{"formula": "Rh(111) (clean surface)", "case": "surface Rh atom (bonded to 9 Rh, and to Mo of the adsorbate; level with the adsorbate-free surface's top heavy atom) beside intact adsorbed MoOCl4, surface concentration Γ = 1.01 nm⁻²", "xc": "r2SCAN on r2SCAN+rVV10 geometries", "remark": "at best metastable, as a reacted form is lower", "Bader charge on Rh in the ground state [e]": -0.21, "Q_Bader of Rh (final state, incl. core-hole charge) [e]": -0.29}